Simulation summary

Compound  Symmetry  System  Functional  Result
Al₄V₂Hf  I4/mmm  lattice parameters set to HfV₂Ga₄ values  PBEsol  density of states within about 0.2 eV of the Fermi level 0.459 states/eV per atom
AlNbTiC  P6₃mc  -  PBEsol  density of states within about 0.2 eV of the Fermi level 0.341 states/eV per atom; shear modulus (Hill average) 121.1 GPa; Young's modulus (Hill average) 293.1 GPa; energy relative to the P-6m2 structure 0.97 meV/atom; Poisson's ratio (Hill average) 0.210; longitudinal speed of sound in a polycrystal 7.846 km/s
NbSi  Cmcm  -  r²SCAN+SOC  density of states within about 0.2 eV of the Fermi level 0.508 states/eV per atom; mean Fermi velocity 5.455 10⁵ m/s
Ag₂MgSc₃  P4/mmm  -  r²SCAN  density of states within about 0.2 eV of the Fermi level 0.811 states/eV per atom; Drude plasma energy (mean over directions) 4.174 eV; Drude plasma energy (in the basal plane) 4.391 eV; Drude plasma energy (along c) 3.702 eV; resistivity times mean free path, ρλ (mean over directions) 12.51 10⁻¹⁶ Ω m²; resistivity times mean free path, ρλ (in the basal plane) 11.87 10⁻¹⁶ Ω m²
Al₆TiLu  P-6m2  -  HSE06  density of states within about 0.2 eV of the Fermi level 0.325 states/eV per atom
PdMoTiHf  P4mm  -  HSE06  density of states within about 0.2 eV of the Fermi level 0.533 states/eV per atom; mean Fermi velocity 4.484 10⁵ m/s
PtRhWV  Pmmm  shear strain of +3% between the [100] and [001] directions  r²SCAN  density of states within about 0.2 eV of the Fermi level 0.519 states/eV per atom; mean Fermi velocity 5.957 10⁵ m/s; energy relative to the unstrained cell 7.316 meV/atom; shear stress 5.477 GPa
SnVTa  Imma  -  HSE06  density of states within about 0.2 eV of the Fermi level 0.375 states/eV per atom
Zn₂Eu₃Ba  P4mm  -  HSE06  density of states within about 0.2 eV of the Fermi level 0.730 states/eV per atom; spin polarisation near the Fermi level -8.50 %; shear modulus (Hill average) 13.58 GPa; Young's modulus (Hill average) 32.29 GPa; elastic constant C11 38.91 GPa; elastic constant C12 7.19 GPa
Sc4As3Se  Pm-3m  -  LDA  density of states within about 0.2 eV of the Fermi level 0.225 states/eV per atom; shear modulus (Hill average) 64.22 GPa; Young's modulus (Hill average) 158.9 GPa; elastic constant C11 236.3 GPa; elastic constant C12 32.83 GPa; elastic constant C44 46.79 GPa
AlCu₂Rh  F-43m  -  r²SCAN  density of states within about 0.2 eV of the Fermi level 0.413 states/eV per atom; mean Fermi velocity 6.818 10⁵ m/s; Drude plasma energy (mean over directions) 6.894 eV; resistivity times mean free path, ρλ (mean over directions) 8.271 10⁻¹⁶ Ω m²
C49 HfSi2  Cmcm  +1% biaxial strain in the (010) plane  r²SCAN+rVV10+SOC  density of states within about 0.2 eV of the Fermi level 0.226 states/eV per atom; energy relative to the unstrained cell 3.069 meV/atom; mean in-plane stress, positive in tension 3.097 GPa